DFT results

| formula | space group | case | theory | remark | result |
|---|---|---|---|---|---|
| interstitial Ti in amorphous Si3N4 | - | electron chemical potential at midgap | r2SCAN+rVV10 on r2SCAN geometries | not checked against measurements; a learned potential made the glass; no lower charge was tried; the guest binds to a flaw of the glass in some cells | q of the most stable charge state 1 e |
| GaAs | F-43m | Ge on Ga's site at the Ga core of the Lomer edge dislocation, Burgers vector 1/2⟨110⟩, line along ⟨110⟩, glide plane (001), core structure: 5/7 ring, one defect per 16.0 Å of line | HSE06 on r2SCAN geometries | not checked against measurements; the crystal between the cell's cores is strongly sheared | thermodynamically stable defect charge state at the core, E_F at 47% of the band gap above the VBM 1 e; stable q (bulk site, E_F 47% of the way from VBM to CBM) 1 e |
| SiC | F-43m | Ta on Si's site at the C core of the 90° Shockley partial, Burgers vector 1/6⟨112⟩, line along ⟨110⟩, glide plane (111), core structure: glide set, with the double-period reconstruction, one defect per 12.3 Å of line | HSE06 on r2SCAN geometries | not checked against measurements | lowest-formation-energy charge state in the dislocation core, E_F at midgap 1 e; most stable charge state in the bulk with the Fermi level at mid-gap 1 e; +1/-1 charge-state transition energy at the dislocation core, referenced to the bulk valence band edge 1.57 eV |
| interstitial Ge atom in phosphosilicate glass with P/Si ratio 1/8 | - | electron chemical potential at midgap | HSE06 on r2SCAN geometries | not checked against measurements; the glass is a bond-switching model; no lower charge was tried | q of the most stable charge state 0.00 e |
| Sr dissolved interstitially in a-Si:H with 10% H | - | electron chemical potential at midgap | r²SCAN | not checked against measurements; a learned potential made the glass; no lower charge was tried | q of the most stable charge state 0.00 e |
| interstitial Ni in amorphous Si2N2O | - | electron chemical potential at midgap | PBEsol on r2SCAN geometries | not checked against measurements; a learned potential made the glass | q of the most stable charge state 0.00 e |
| interstitial Rh in amorphous Al3O3N | - | electron chemical potential at midgap | r2SCAN+rVV10 on r2SCAN geometries | not checked against measurements; a learned potential made the glass | q of the most stable charge state 1 e |
| boron monoarsenide | #216 | Li_i at the As-terminated core of the 30° Shockley partial, Burgers vector 1/6⟨112⟩, line along ⟨110⟩, glide plane (111), core structure: glide set, with its core atoms paired along the line, one defect per 13.5 Å of line | HSE06 on r2SCAN geometries | not checked against measurements | lowest-formation-energy charge state in the dislocation core, E_F at midgap -1 e; most stable charge state in the bulk with the Fermi level at mid-gap 1 e |
| interstitial Zn in amorphous MgSiO3 | - | electron chemical potential at midgap | r2SCAN+rVV10 on r2SCAN geometries | not checked against measurements; a learned potential made the glass | q of the most stable charge state 2 e |
| interstitial W in amorphous GeSe | - | electron chemical potential at midgap | PBEsol on r2SCAN geometries | not checked against measurements; a learned potential made the glass; no lower charge was tried | q of the most stable charge state 0.00 e |
| an extra Co atom in organosilicate glass (SiCOH) with one methyl group to three Si | - | Fermi level at mid-gap | r2SCAN+rVV10 on r2SCAN geometries | not checked against measurements; the glass is a bond-switching model; a higher charge may be more stable | q of the most stable charge state 1 e |
| interstitial Ag in amorphous InGaZnO4 | - | electron chemical potential at midgap | r2SCAN+rVV10 on r2SCAN geometries | not checked against measurements; a learned potential made the glass | q of the most stable charge state 1 e |
| interstitial Ga in amorphous HfO2 | - | electron chemical potential at midgap | r2SCAN+rVV10 on r2SCAN geometries | not checked against measurements; a learned potential made the glass | q of the most stable charge state 3 e |
| gallium monophosphide | #216 | As_Ga substitutional defect at a 90° Shockley partial with Ga core, Burgers vector 1/6⟨112⟩, line along ⟨110⟩, glide plane (111), core structure: glide set, with the double-period reconstruction, one defect per 15.4 Å of line | HSE06 on r2SCAN geometries | not checked against measurements | lowest-formation-energy charge state in the dislocation core, E_F at midgap 2 e; most stable charge state in the bulk with the Fermi level at mid-gap 1 e; ε(+2/+1) − E_VBM in the bulk 0.80 eV; ε(+1/0) − E_VBM in the bulk 1.19 eV; ε(0/-1) − E_VBM in the bulk 2.19 eV |